Q: What does HSE06 + SOC give for holes in BaCaMgAs2 [Cmc21]?
A: The S (300 K, doping 1e+18 cm⁻³) is 400 μV/K, the S (300 K, doping 1e+19 cm⁻³) is 212 μV/K, the S (300 K, doping 1e+20 cm⁻³) is 77 μV/K and the S (300 K, doping 1e+21 cm⁻³) is 28 μV/K.

Q: What does r²SCAN give for CsAsOF4 [P2_1/c] (300 K)?
A: The frequency ω at which the normalized cumulative κ_L reaches 50% is 29 1/cm and the frequency ω at which the normalized cumulative κ_L reaches 90% is 365 1/cm.

Q: What does r²SCAN give for potassium hexanitroruthenate(II) [R-3]?
A: The √⟨u²⟩ per Cartesian component for K at 298 K is 0.154 Å, the √⟨u²⟩ per Cartesian component for Ru at 298 K is 0.105 Å, the √⟨u²⟩ per Cartesian component for N at 298 K is 0.122 Å and the √⟨u²⟩ per Cartesian component for O at 298 K is 0.158 Å.

Q: What does r²SCAN give for the Co 2p XPS peak of Fe3Co4 [R-3m] (reference: CoTe2, in space group 164)?
A: The binding energy below the Fermi energy is 778.85 eV, the shift in binding energy is 0.79 eV, the initial-state shift is 1.04 eV and the screening contribution to the core-level shift is -0.26 eV.

Q: What does r²SCAN give for Heusler Cu2ZrIn?
A: The superconducting transition temperature for μ* = 0.10 is 0.10 K and the superconducting transition temperature for μ* = 0.16 is 0.00 K.

Task: estimate the r²SCAN+rVV10 result for chalcopyrite AGSe.
Answer: Ag phonon band center 75 1/cm, Ga phonon band center 175 1/cm and Se phonon band center 156 1/cm

Task: estimate the r²SCAN + SOC result for Ba2SrCa3Te6 [C2/m].
Answer: thermoelectric power of the undoped crystal at 900 K with density-of-states scattering -122 μV/K

Q: What does r²SCAN give for Ra3In2O5Cl2 [I4/mmm] (remark: without LO-TO splitting)?
A: The highest-frequency Γ mode without LO–TO splitting is 691 1/cm.

Task: estimate the r²SCAN result for barium tritelluride [P-42_1m].
Answer: 1D RMS atomic displacement (Te, 0 K) 4.3 pm, 1D RMS atomic displacement (Te, 300 K) 11.9 pm, 1D RMS atomic displacement (Ba, 0 K) 4.5 pm and 1D RMS atomic displacement (Ba, 300 K) 13.4 pm

Q: What does r²SCAN+rVV10 and r²SCAN give for CdZnTeSe [I2_12_12_1]?
A: The longitudinal e_max is 0.10 C m⁻², the largest longitudinal piezoelectric modulus d is 1.8 pC/N, the maximum shear piezoelectric coefficient d is 3.4 pC/N, the magnitude of the hydrostatic piezoelectric coefficient d_h is 0.0 pC/N, the piezoelectric voltage constant g_33 maximized over crystal orientation is 19.6 mV m/N and the largest squared electromechanical coupling coefficient for thickness vibration is 0.1 %.

Task: estimate the r²SCAN+rVV10 result for Cs2NaTbCl6 [Fm-3m] (remark: without LO-TO splitting).
Answer: highest-frequency Γ mode without LO–TO splitting 298 1/cm

Q: What does r²SCAN give for Bi2O3 [P21/c] (at 300 K)?
A: The frequency ω at which the normalized cumulative κ_L reaches 50% is 24 1/cm and the frequency ω at which the normalized cumulative κ_L reaches 90% is 221 1/cm.

Q: What does r²SCAN give for Cu2Ge3O8 [C2/m] (at 300 K)?
A: The lattice thermal conductivity along the a axis is 8.8 W/mK, the b-axis lattice thermal conductivity is 12 W/mK and the c-axis lattice thermal conductivity is 11 W/mK.

Task: estimate the r²SCAN+U result for Co2TeO6 [P42/mnm] (at 300 K).
Answer: a-axis lattice thermal conductivity of a single 100 nm grain 19 W/mK, κ_L along b in a single 100 nm grain 19 W/mK and grain-interior phonon thermal conductivity parallel to c at 100 nm grain size 26 W/mK

Task: estimate the r²SCAN+rVV10 and r²SCAN result for CaLa2Se4 [I-42d].
Answer: single-crystal elastic constant C11 124 GPa, single-crystal elastic constant C12 28.7 GPa, single-crystal elastic constant C13 34.6 GPa, single-crystal elastic constant C33 114 GPa, single-crystal elastic constant C44 27.9 GPa and single-crystal elastic constant C66 27.9 GPa

Task: estimate the r²SCAN+U result for CoInTeO6 [P312].
Answer: atomic volume 11 Å³ per atom